First-principles data

| Crystal | Symmetry | Case | Theory | Remark | Formation energy [eV] |
|---|---|---|---|---|---|
| V2Mo3 | R-3m, No. 166 | neutral Mo monovacancy (next to 4 Mo and 4 V), in the molybdenum-rich limit, using a cell of 35 atoms | optPBE-vdW | doubtful: it includes the strain energy of another functional's geometry | 3.49 |